First-principles data

r²SCAN+rVV10 gives La6As3TeSe2 (space group C2/m) a heat of formation of -2.0 eV per atom.
r²SCAN+rVV10 gives La₄PSeS₂ (space group P2/m, #10) a La 5d partial density of states at the Fermi level per eV per La atom of 0.65, a La 4f partial density of states at the Fermi level per eV per La atom of 0.14, a P 3p partial density of states at the Fermi level per eV per P atom of 0.074, a Se 4p partial density of states at the Fermi level per eV per Se atom of 0.063 and a S 3p partial density of states at the Fermi level per eV per S atom of 0.054.
When YTe (Fm-3m) is measured, the band gap is 0 eV (a metal, no gap). HSE06 predicts that yttrium monotelluride (space group P6₃/mmc, #194) has a calculated E_gap of 0.0 eV.
r2SCAN predicts that Zr₂HfScAs₄ (space group P2/m, #10) has a ρλ figure of merit along the worst transport axis of 15.7 ×10⁻¹⁶ Ω m².